Computed values

* CNH2(ads) → NH2(ads) + C(ads) on mixed-terminated (Al/Co) CoAl(110): optB88-vdW//rev-vdW-DF2 (remark: not checked against measurements) ΔE of reaction with adsorbates at infinite separation 0.36 eV
* bare (0001) face of ruthenium, reaction [C5H14NSi]* + AlCl3 → Cl* + [C5H14NSi]AlCl2* at a full inhibitor layer of (dimethylamino)trimethylsilane (bound by SiMe3(NMe2) → SiC5H14N* + ½ H2; 1.9 per nm²), supercell area of 1.57 nm²: r²SCAN+rVV10 (remark: not checked against measurements; other bonds change too) reaction energy from the separated reactants to the adsorbed products -1.83 eV
* surface reaction Mo(NH2)F6(ads) → Mo(HF)(NH)F5(ads) on Mo/N-terminated β-Mo2N(001): optB88-vdW//rev-vdW-DF2 (remark: this method puts whole depositions too far uphill; a bond is so stretched that an adsorbate may be little more than its pieces) ΔE of reaction with adsorbates at infinite separation 0.70 eV
* amorphous SiO2 surface bearing 4.1 OH groups per nm², reaction O-H* + O-Si(OEt)3* → (O)2Si(OEt)2* + EtOH (later ligand exchange; following O-H* + Si(OEt)4 → O-Si(OEt)3* + EtOH; the grafted Si is bonded to one O of the surface), surface supercell of 1.45 nm²: HSE06-D3(BJ)//r²SCAN+rVV10 (remark: not checked against measurements; one patch of a glass that a learned potential made) ΔE_rxn (separated products) 1.06 eV, reaction energy to separated products at the most favorable site found 0.79 eV, ΔEr to the adsorbed product state, prior to desorption 0.65 eV, desorption energy E_des (gaseous product) 0.41 eV
* CH2CHC(ads) → CHCHC(ads) + H(ads) on HfSi(210) (Si termination, b < c < a setting): RPBE//rev-vdW-DF2 (remark: not checked against measurements) ΔE of reaction with adsorbates at infinite separation 0.43 eV
* the reaction N2H4* + O* → NH2NH* + OH* on Mo(111): optB88-vdW//rev-vdW-DF2 (remark: not checked against measurements) ΔE of reaction with adsorbates at infinite separation -0.56 eV
* Ta(110) at zero adsorbate coverage, etch step Cl2(g) → 2 Cl (each on 3 Ta) (Cl2 breaking its Cl-Cl bond), cell area 1.23 nm²: RPBE//r²SCAN+rVV10 (remark: not checked against measurements) ΔE from the separated reactants to the product -5.69 eV
* bare TiN(100), reaction Ru(C6H6)(chd) → Ru(chd)* + C6H6* (Ru(C6H6)(chd) = (benzene)(1,3-cyclohexadiene)ruthenium) at a full inhibitor layer of bis(dimethylamino)dimethylsilane (bound by SiMe2(NMe2)2 → SiC4H12N* + C2H6N*; 1.1 per nm²), less one molecule per cell,, 1.78 nm² cell: optB88-vdW//r²SCAN+rVV10 (remark: not checked against measurements) reaction energy from the separated reactants to the adsorbed products -2.08 eV
* F-terminated Si0.5Ge0.5(100)-(2×1) surface with one F per dimer atom, etch step (*Si)2(*SiF)GeF → the surface without it + GeF2(g) (GeF2 leaving, with its neighbour's F), initial bond lengths at one Ge site: Ge–F 1.74 Å, Ge–Si 2.40, 2.41, 2.46 Å, cell area 1.22 nm²: r²SCAN+rVV10 (remark: not checked against measurements; one random arrangement of the alloy) reaction energy to separated products at the most favorable site found 4.88 eV
* MoCl4 + SiCl3 → MoCl3 + SiCl4 reaction with all species adsorbed on the Si-terminated (112) surface of the tetragonal phase of MoSi2: RPBE//rev-vdW-DF2 (remark: this method puts whole depositions too far uphill) ΔE of reaction with adsorbates at infinite separation -0.93 eV
* amorphous Si3N4 with surface densities of 4.3 NH2 and 4.3 NH per nm², reaction N-H* + Hf(MeCp)2Me2 → N-Hf(MeCp)Me2* + MeCpH (Hf(MeCp)2Me2 = dimethylbis(methylcyclopentadienyl)hafnium), supercell area of 2.33 nm²: rev-vdW-DF2//r²SCAN+rVV10 (remark: not checked against measurements; its edge-sharing tetrahedra may be unusually reactive; one patch of a glass that a learned potential made; the slab has a lower form) reaction energy from the separated reactants to the adsorbed products -0.13 eV, overall reaction energy, separated reactants to separated products 0.35 eV, desorption energy E_des of the gas-phase product 0.48 eV
* CH3CH2CH2* decomposition to CH3CHCH2* + H* on the Si termination of C49-TiSi2(021) in the a < c < b cell setting: RPBE//rev-vdW-DF2 (remark: not checked against measurements) ΔE of reaction with adsorbates at infinite separation 0.56 eV
* amorphous Ta3N5, reaction Ta-N + H2O → Ta-OH + H-N of one molecule with one Ta-N bond, at one 1.93 Å bond picked for a low transition state and for a low product, with the attacked Ta bonded to 6 N, and the leaving N to 2 Ta at an angle of 145° to the bond: r²SCAN+rVV10 (remark: this method missed its lab check on reaction energies; a learned potential made the glass; other bonds change too; the search is unsure in glasses with a metal; the attacked bond doesn't fully break) ΔEr with respect to the isolated gas molecule and the empty glass host (exothermic if < 0) -1.59 eV
* organosilica glass (SiCOH) with Si:CH3 = 3:2 (model composition Si27C18O45H54), reaction Si-O + H2O → Si-OH + H-O of one molecule with one Si-O bond, representative scissile bond of 1.61 Å, attacked Si center 4-fold coordinated by O, departing O 2-fold by Si with a bond angle of 145°: rev-vdW-DF2 on r²SCAN+rVV10 geometries (remark: the same calculation in r2SCAN+rVV10 missed its lab check on reaction energies; the glass is a bond-switching model) ΔEr with respect to the isolated gas molecule and the empty glass host (exothermic if < 0) 0.07 eV
* CH2CHCH* → C2H2* + CH2* on Si-terminated NiSi2(111): r²SCAN+rVV10//rev-vdW-DF2 (remark: not checked against measurements) ΔE of reaction with adsorbates at infinite separation 0.99 eV
* reaction HI* → H* + I* on N-terminated ε-TaN(10-11): RPBE//rev-vdW-DF2 (remark: not checked against measurements) ΔE of reaction with adsorbates at infinite separation -2.45 eV
* Al(CH3)F2* → AlF2* + CH3* on Al-terminated Al3Ta(110): rev-vdW-DF2 (remark: this method puts whole depositions too far uphill) ΔE of reaction with adsorbates at infinite separation 0.86 eV
* a-InGaZnO4 with an OH site density of 6.9 sites/nm², reaction aniline → NHPh* + H* (by N-H scission), supercell area of 1.16 nm²: rev-vdW-DF2//r²SCAN+rVV10 (remark: not checked against measurements; one patch of a glass that a learned potential made; the slab has a lower form) reaction energy from the separated reactants to the adsorbed products -1.09 eV
* H-transfer step from adsorbed CHCHCHCCH to the Cu(111) surface, CHCHCHCCH* → CHCCHCHC* + H*: r²SCAN+rVV10//rev-vdW-DF2 (remark: not checked against measurements) ΔE of reaction with adsorbates at infinite separation 0.40 eV
* H-transfer step from adsorbed CHOH to the Ir(211) surface, CHOH* → HCO* + H*: rev-vdW-DF2 (remark: not checked against measurements) ΔE of reaction with adsorbates at infinite separation -0.57 eV
* silicon (100) surface, 2×1 dimer reconstruction, with one chlorine atom on each dimer atom, reaction BCl3 → BCl2* + Cl* (opening one of the surface's Si-Si bonds), supercell area of 1.18 nm²: optB88-vdW//r²SCAN+rVV10 (remark: not checked against measurements) reaction energy from the separated reactants to the adsorbed products 1.50 eV
* a-HfO2 with an OH site density of 6.7 sites/nm², reaction O-H* + MoCl5 → O-MoCl4* + HCl at a full inhibitor layer of butanethiol (bound by BuSH + OH* → C4H9S* + H2O; 3.3 per nm²), supercell area of 1.19 nm²: HSE06-D3(BJ)//r²SCAN+rVV10 (remark: not checked against measurements; one patch of a glass that a learned potential made) overall reaction energy, separated reactants to separated products -0.05 eV
* CH3CH(CH2)NCHCNC(CH2)CH3* → CH3C(CH2)NCCHN* + CH3CHCH2* on Ni-terminated δ-Ni2Si(100) (lattice parameters b < a < c): r²SCAN+rVV10//rev-vdW-DF2 (remark: not checked against measurements) ΔE of reaction with adsorbates at infinite separation -0.41 eV
* C2(ads) → 2 C(ads) on Rh(111): rev-vdW-DF2 (remark: not checked against measurements) ΔE of reaction with adsorbates at infinite separation -0.73 eV